| Formula | Symmetry | Functional | Remark | IrNi$_{6}$Cu$_{5}$–IrNi$_{6}$Ag$_{5}$ mixing energy (Immm endmembers as reference) [meV per atom] |
|---|---|---|---|---|
| IrNi6Cu2Ag3 | Immm | r²SCAN | doubtful | 49.99 |